We ran LAK on r2SCAN geometries on an In atom (neighbours O at 2.04, 2.09, 2.10, 2.11 and 2.26 Å; nearest metal Zn at 2.85 Å; 6.44 Å from the defect) at an O vacancy holding one H (charge 0; as H on metal; the missing O was bonded to 2 Ga and 2 Zn; nearest metals Ga at 1.7 Å, Zn at 2.5 Å, Ga at 2.9 Å, In at 3.3 Å and Zn at 3.5 Å) in a-InGaZnO₄ at a low density of 5.24 g/cm³ (remark: not checked against measurements; a learned potential made the glass; the isotropic part lacks core polarization; this form is never the stable one in HSE06) and found that its isotropic ¹¹⁵In hyperfine coupling is 51.6 MHz, its principal ¹¹⁵In hyperfine value (smallest in size) is 47.8 MHz, its principal ¹¹⁵In hyperfine value (middle in size) is 48.9 MHz and its principal ¹¹⁵In hyperfine value (largest in size) is 58.3 MHz.
We ran HSE06 on r2SCAN geometries on an In atom (neighbours O at 2.07, 2.11, 2.16, 2.16 and 2.25 Å; nearest metal Zn at 2.91 Å; 5.29 Å from the defect) at an O vacancy (charge +1; the missing O was bonded to 2 In and 3 Zn; nearest metals Zn at 1.9 Å, In at 2.2 Å, Zn at 2.4 Å, Zn at 2.6 Å and In at 2.6 Å) in a-In-Zn-O (cation ratio In:Zn = 1:1) (remark: not checked against measurements; a learned potential made the glass; it may ionize in a larger cell; this method's Ga and In couplings were 30 to 70% too small in two measured radicals; the isotropic part lacks core polarization; this form is never the stable one in HSE06) and found that its isotropic ¹¹⁵In hyperfine coupling is 95.0 MHz, its principal ¹¹⁵In hyperfine value (smallest in size) is 92.0 MHz, its principal ¹¹⁵In hyperfine value (middle in size) is 92.0 MHz and its principal ¹¹⁵In hyperfine value (largest in size) is 102 MHz.